Q: What does r2SCAN give for Ta$_{76}$Ti$_{24}$ metallic glass (at.%) (remark: a learned potential made the glass; some cells are partly ordered; not converged)?
A: The thermopower at 300 K is 3.6 μV/K.

Q: What does r2SCAN give for amorphous Ca70Zr20Mg5P5 (remark: a learned potential made the glass; the alloy has partly unmixed; not converged)?
A: The thermopower at 300 K is 3.5 μV/K.

Task: estimate the r2SCAN result for amorphous Ta60Si40 (remark: a learned potential made the glass; not converged).
Answer: thermopower at 300 K -1.8 μV/K

Task: estimate the r2SCAN result for amorphous Mo77Cu23 (remark: a learned potential made the glass; some cells are partly ordered; not converged).
Answer: thermopower at 300 K 2.1 μV/K

Q: What does r2SCAN give for a-Ni$_{55}$Zr$_{26}$W$_{9}$N$_{10}$ (at.%) (remark: a learned potential made the glass; not converged)?
A: The thermopower at 300 K is -0.4 μV/K.

Q: What does r2SCAN give for amorphous Mo59Ta41 (remark: a learned potential made the glass; not converged)?
A: The thermopower at 300 K is 1.6 μV/K.

Task: estimate the r2SCAN result for Zr$_{62}$Ni$_{38}$ metallic glass (at.%) (remark: a learned potential made the glass; not converged).
Answer: thermopower at 300 K 1.7 μV/K

Task: estimate the r2SCAN result for Ni$_{54}$Ti$_{27}$Zr$_{19}$ metallic glass (at.%) (remark: a learned potential made the glass; not converged).
Answer: thermopower at 300 K 3.0 μV/K

Q: What does r2SCAN give for Zr$_{50}$Al$_{19}$Si$_{31}$ metallic glass (at.%) (remark: a learned potential made the glass; not converged)?
A: The thermopower at 300 K is -0.1 μV/K.

Task: estimate the r2SCAN result for Ca$_{68}$Ti$_{20}$La$_{12}$ metallic glass (at.%) (remark: a learned potential made the glass; the alloy has partly unmixed; some cells are partly ordered; not converged).
Answer: thermopower at 300 K 0.5 μV/K

Q: What does r2SCAN give for a-Ta$_{67}$N$_{33}$ (at.%) (remark: a learned potential made the glass; some cells are partly ordered; not converged)?
A: The thermopower at 300 K is -2.9 μV/K.

Task: estimate the r2SCAN result for Cu$_{50}$Hf$_{50}$ metallic glass (remark: a learned potential made the glass; not converged).
Answer: thermopower at 300 K 3.4 μV/K

Task: estimate the r2SCAN result for amorphous W74Ni26 (remark: a learned potential made the glass; not converged).
Answer: thermopower at 300 K -0.6 μV/K

Q: What does r2SCAN give for Ni$_{67}$W$_{17}$Zr$_{16}$ metallic glass (at.%) (remark: a learned potential made the glass; some cells are partly ordered; not converged)?
A: The thermopower at 300 K is 0.6 μV/K.

Task: estimate the r2SCAN result for Ni$_{63}$Zr$_{37}$ metallic glass (at.%) (remark: a learned potential made the glass; not converged).
Answer: thermopower at 300 K -0.9 μV/K

Q: What does r2SCAN give for Ni$_{61}$Au$_{22}$P$_{17}$ metallic glass (at.%) (remark: a learned potential made the glass; the alloy has partly unmixed; not converged)?
A: The thermopower at 300 K is 0.1 μV/K.

Task: estimate the r2SCAN result for Ti$_{50}$Al$_{50}$ metallic glass (remark: a learned potential made the glass; some cells are partly ordered; not converged).
Answer: thermopower at 300 K 0.9 μV/K

Q: What does r2SCAN give for a-Ti$_{60}$Si$_{40}$ (remark: a learned potential made the glass; not converged)?
A: The thermopower at 300 K is 0.6 μV/K.

Task: estimate the r2SCAN result for Ni$_{59}$Zr$_{34}$Cu$_{7}$ metallic glass (at.%) (remark: a learned potential made the glass; not converged).
Answer: thermopower at 300 K -0.8 μV/K

Task: estimate the r2SCAN result for W$_{68}$Y$_{20}$Al$_{12}$ metallic glass (at.%) (remark: a learned potential made the glass; the alloy has partly unmixed; not converged).
Answer: thermopower at 300 K 1.9 μV/K

Task: estimate the r2SCAN result for Zr$_{63}$Ti$_{37}$ metallic glass (at.%) (remark: a learned potential made the glass; some cells are partly ordered; not converged).
Answer: thermopower at 300 K 1.4 μV/K

Task: estimate the r2SCAN result for Zr$_{69}$W$_{19}$B$_{7}$P$_{5}$ metallic glass (at.%) (remark: a learned potential made the glass; not converged).
Answer: thermopower at 300 K 2.8 μV/K

Q: What does r2SCAN give for Ni$_{50}$B$_{30}$Ta$_{20}$ metallic glass (remark: a learned potential made the glass; not converged)?
A: The thermopower at 300 K is 0.5 μV/K.

Q: What does r2SCAN give for amorphous Ni55Mo45 (remark: a learned potential made the glass; not converged)?
A: The thermopower at 300 K is 1.3 μV/K.